First-principles data

Crystal, Space group, System, Functional, Remark, Result
a-HfO₂ (6.7 OH/nm²), -, "Hf atom (in C4H12HfN2; bonded to 2 N, and to 4 O of the surface) of the adsorbed product of the step O-H* + O-Hf(NMe2)3* → (O)2Hf(NMe2)2* + HNMe2 (earlier: Hf(NMe2)4 binds at O-H and loses NMe2 as HNMe2), coverage 0.84 per nm²", r2SCAN on r2SCAN+rVV10 geometries, "one small patch, and a learned potential made the glass; the product may have lower forms", "ground-state q_Bader(Hf) 2.51 e; final-state Bader charge of Hf, including the core-hole charge 2.58 e; extra electrons in the adsorbate's Bader volumes with the core hole relative to the ground state (overestimate of charge transfer) 0.49"
NbN, P-6m2, "Hf migration by the vacancy mechanism, on Nb's site, paired with a vacancy of Nb", r²SCAN, -, QTAIM charge of Hf in the ground-state configuration 1.99 e; magnetic moment of Hf in the lowest-energy state 0 μB; relaxation volume in the lowest-energy state -2.9 Å³; shortest Hf-N distance in the lowest-energy state 2.21 Å
W (tungsten), "Im-3m, No. 229", "hafnium diffusion by exchange with a vacancy, on W's site, paired with a vacancy of W", r²SCAN, -, QTAIM charge of Hf in the ground-state configuration 1.36 e; magnetic moment of Hf in the lowest-energy state 0 μB; relaxation volume in the lowest-energy state -1.1 Å³; shortest Hf-W distance in the lowest-energy state 2.76 Å
hafnon (hafnium silicate), -, "complex of phosphorus on the silicon site and nitrogen on the oxygen site, charge -2, atom: Hf with 7 O at 2.03 to 2.45 Å and 1 N at 2.14 Å, 2.1 Å from the defect", r²SCAN, -, Hf Bader charge q (ground state) 2.69 e; Bader charge difference Δq of Hf (defective minus pristine crystal) -0.05 e
amorphous Al2O3 with 7.2 OH per nm², -, "Hf atom (bonded to 4 O, and to 3 O of the surface) of intact adsorbed Hf(OEt)4, coverage 0.45 per nm²", r2SCAN on r2SCAN+rVV10 geometries, "one small patch, and a learned potential made the glass; the surface is metastable, as it has a lower form; a bond of the surface opens", "ground-state q_Bader(Hf) 2.63 e; final-state Bader charge of Hf, including the core-hole charge 2.75 e; extra electrons in the adsorbate's Bader volumes with the core hole relative to the ground state (overestimate of charge transfer) 0.23"
TaN, P-62m, "Hf migration by the vacancy mechanism, on Ta's site, paired with a vacancy of Ta", r²SCAN, -, QTAIM (Bader) net atomic charge of Hf at the saddle point 2.11 e; local magnetic moment on Hf in the transition state 0 μB; transition-state relaxation volume 2.0 Å³; shortest Hf-N interatomic distance at the saddle point 2.15 Å
hexagonal lanthana, "P-3m1, No. 164", "complex of hafnium on the lanthanum site and aluminum on the lanthanum site, charge +1, atom: Hf with 6 O at 2.10 to 2.19 Å, part of the defect", r²SCAN, -, Hf Bader charge q (ground state) 2.60 e
"Hf adatom on a free-standing 1H-WSe₂ monolayer with two neighbouring V_Se2 column vacancies, top and bottom Se missing in each", -, where it lands, r2SCAN+rVV10, -, atoms-in-molecules (AIM) charge on Hf 1.21 e; Hf magnetic moment (Hirshfeld) 0.00 μB; total spin magnetic moment 0.0 μB; closest Hf–W distance 2.65 Å; closest Hf–Se distance 2.73 Å